Simulation summary

Crystal  System  Method  Remark  Core-level Ga 2p binding-energy shift (relative to its element's mean in the defect-free film) [eV]
low-density amorphous structure of InGaZnO4 at 4.75 grams per cubic centimetre  Ga atom (neighbours O at 1.81, 1.86, 1.86 and 1.88 Å; nearest metal Ga at 3.12 Å), defect-free, quenched sample 1  r2SCAN ΔSCF  not checked against measurements; a learned potential made the glass  0.00